DFT-r2SCAN predicts that Mg14ZnBi (space group Amm2) has a volume-normalised absorption cross-section of a small spherical particle in water over 400–700 nm of 6.0 μm²/μm³ and a volume-normalised absorption cross-section of a small spherical particle in water over 700–1350 nm of 1.4 μm²/μm³. DFT-r2SCAN predicts that Y8PtGa2 (space group C2/m) has a volume-normalised absorption cross-section of a small spherical particle in water over 400–700 nm of 20 μm²/μm³ and a volume-normalised absorption cross-section of a small spherical particle in water over 700–1350 nm of 5.4 μm²/μm³. DFT-r2SCAN predicts that WCrB (space group Pnma) has a volume-normalised absorption cross-section of a small spherical particle in water over 400–700 nm of 12 μm²/μm³ and a volume-normalised absorption cross-section of a small spherical particle in water over 700–1350 nm of 4.7 μm²/μm³. DFT-r2SCAN predicts that BaAu₁₀In₂ (space group Fmmm) has a volume-normalised absorption cross-section of a small spherical particle in water over 400–700 nm of 23 μm²/μm³ and a volume-normalised absorption cross-section of a small spherical particle in water over 700–1350 nm of 3.0 μm²/μm³. DFT-r2SCAN gives Sc₄Ni₂Cu₃ (space group P3̄m1) a volume-normalised absorption cross-section of a small spherical particle in water over 400–700 nm of 22 μm²/μm³ and a volume-normalised absorption cross-section of a small spherical particle in water over 700–1350 nm of 5.7 μm²/μm³. DFT-r2SCAN predicts that Cu2ZrGe (space group Cmcm) has a volume-normalised absorption cross-section of a small spherical particle in water over 400–700 nm of 13 μm²/μm³ and a volume-normalised absorption cross-section of a small spherical particle in water over 700–1350 nm of 4.0 μm²/μm³. DFT-r2SCAN predicts that Sr2MgCu3Sb4 (space group P-4m2) has a volume-normalised absorption cross-section of a small spherical particle in water over 400–700 nm of 9.8 μm²/μm³ and a volume-normalised absorption cross-section of a small spherical particle in water over 700–1350 nm of 9.9 μm²/μm³. DFT-r2SCAN predicts that BaRuGe₂ (space group P2₁/m) has a volume-normalised absorption cross-section of a small spherical particle in water over 400–700 nm of 18 μm²/μm³ and a volume-normalised absorption cross-section of a small spherical particle in water over 700–1350 nm of 6.9 μm²/μm³. DFT-r2SCAN predicts that MnCoIr₆ (space group P4/mmm) has a volume-normalised absorption cross-section of a small spherical particle in water over 400–700 nm of 7.5 μm²/μm³ and a volume-normalised absorption cross-section of a small spherical particle in water over 700–1350 nm of 2.4 μm²/μm³. r2SCAN+rVV10 gives La₃P (space group Pnma) a volume-normalised absorption cross-section of a small spherical particle in water over 400–700 nm of 23 μm²/μm³ and a volume-normalised absorption cross-section of a small spherical particle in water over 700–1350 nm of 4.5 μm²/μm³. DFT-r2SCAN gives TiNi₉Al₂ (space group P4/mmm) a volume-normalised absorption cross-section of a small spherical particle in water over 400–700 nm of 12 μm²/μm³ and a volume-normalised absorption cross-section of a small spherical particle in water over 700–1350 nm of 2.4 μm²/μm³. DFT-r2SCAN gives Pd3P (space group Pnma) a volume-normalised absorption cross-section of a small spherical particle in water over 400–700 nm of 20 μm²/μm³ and a volume-normalised absorption cross-section of a small spherical particle in water over 700–1350 nm of 5.3 μm²/μm³.